Calculated properties

Task: estimate the PBEsol result for ordered ZnSe0.8Te0.2 (#119) (biaxial ε∥ = +1%, (100) plane).
Answer: E_strain 1.665 meV atom⁻¹ and avg. in-plane stress (+ = tension) 1.133 GPa